Computed values

LaZnAl (Imm2), -1% biaxial strain in the (001) plane
functional: r2SCAN+SOC
electronic density of states near the Fermi level (within about 0.2 eV): 0.474 states/eV per atom
E_strained − E_unstrained: 1.753 meV atom⁻¹
⟨σ∥⟩ (tension positive): -1.224 GPa

AlIn3NP3 (Cm, #8), +3.6% shear strain between [100] and [010]
functional: r²SCAN
E_strained − E_unstrained: 2.777 meV atom⁻¹
shear stress τ: 1.160 GPa

HfV2WN4 (Pmm2, #25), on the lattice of HfNb2WN4
functional: HSE06
electronic density of states near the Fermi level (within about 0.2 eV): 0.160 states/eV per atom

PdNi2AgSn2 (Cmmm), +2.4% biaxial strain in the (100) plane
functional: optB88-vdW
electronic density of states near the Fermi level (within about 0.2 eV): 0.543 states/eV per atom
E_strained − E_unstrained: 8.003 meV atom⁻¹
⟨σ∥⟩ (tension positive): 2.836 GPa

NbCu (P2/m, #10)
functional: PBEsol
mean atomic volume: 14 Å^3/atom

Zn7S6Se (R3m, #160)
functional: HSE06
calculated minimum direct energy gap: 2.748 eV

SrPbCdO2ICl (Cm)
functional: PBEsol
polycrystalline shear wave velocity: 1.527 km s⁻¹
elastic Debye temperature θD: 176.8 K

CaScLi2Ga2 (P-3m1), on the lattice of CaScCu2Ga2
functional: PBEsol
electronic density of states near the Fermi level (within about 0.2 eV): 0.601 states/eV per atom

Pt8PdAu3 (C2/m, #12)
functional: PBEsol
formation enthalpy: 0.0 eV atom⁻¹

MgV2S5O (Cm, #8)
functional: PBEsol
K0: 33 GPa

Sr2ZnAsBi (P21/m)
functional: PBEsol
mean atomic volume: 31 Å^3/atom

Nb2VW (Fm-3m)
functional: PET-OMat-S (machine-learned potential)
longitudinal wave velocity of the polycrystalline aggregate: 4.604 km s⁻¹
polycrystalline shear wave velocity: 1.496 km s⁻¹
elastic Debye temperature θD: 198.7 K